DFT results

HCO adsorbed on Ir(111) precovered with 1.2 (EtCp) per nm² (1.61 nm² cell) was studied in rev-vdW-DF2, where its shortest adsorbate-to-substrate C–Ir bond distance equals 2.12 Å, its shortest adsorbate-to-substrate O–Ir bond distance equals 2.10 Å, its C–H bond length in the adsorbate equals 1.11 Å and its C–O bond length in the adsorbate equals 1.32 Å.